Simulation summary

When MnS (Cmc21) is calculated with BLYP+U, the magnetic moment is 0.00 Bohr magnetons per atom. We ran DFT (PBE) on InCrO3 (Pna21) (+0.8% biaxial strain in the (100) plane) and found that its magnetic moment is 0.60 Bohr magnetons per atom. We ran WC on intermetallic PtPdFe2 (P4mm, tetragonal) and found that its magnetic moment is 1.56 Bohr magnetons per atom. We ran DFT (PBE) on MgHfFe2Pt2 (Imm2) (+1% biaxial strain in the (001) plane) and found that its magnetic moment is 0.81 Bohr magnetons per atom. We ran DFT (PBEsol) on CrSiO4 (Cmmm) and found that its magnetic moment is 0.33 Bohr magnetons per atom. When Fe2CoPt3Ni2 (Pmmm) is calculated with optB88-vdW, the magnetic moment is 1.25 Bohr magnetons per atom. When CoRu (R-3m) (on the lattice of CoFe) is calculated with WC, the magnetic moment is 0.00 Bohr magnetons per atom. We ran DFT (PBE) on gamma′-Ni4N ((110)-plane biaxial strain: -0.5%) and found that its magnetic moment is 0.35 Bohr magnetons per atom.